Calculated properties

Formula  Symmetry  Theory  Remark  ΔE_mix vs. P2/m Ru2CoPtSi8 and P2/m Mo2CoPtSi8 [meV/atom]
CoMoPtRuSi8  P2/m  PBE  doubtful: the cell and its end members may not have kept one structure  23.36